O vacancy in a stack of orthorhombic Hf0.5Zr0.5O2 between W(001) electrodes, 1.9 Å from the electrode's outer plane at interface 2, at a site bonded to 1 W + 2 Zr, 7.5×10¹³ per cm²; LAK (remark: one site in one model; only its sign was checked against measurements); change in the barrier to electrons at the gate electrode (positive when the effective work function goes up): -0.07 eV
F on O's site in a stack of orthorhombic Hf0.5Zr0.5O2 between TiN(111) electrodes with 5.6 more O per nm², 3.8 Å from the electrode's outer plane at interface 1, in the orthorhombic Hf0.5Zr0.5O2, at a site bonded to 2 Hf + 1 Zr, 6.3×10¹³ per cm²; LAK (remark: one site in one model; the oxide holds a little charge at the Fermi level; only its sign was checked against measurements); change in the barrier to electrons at the gate electrode (positive when the effective work function goes up): -0.10 eV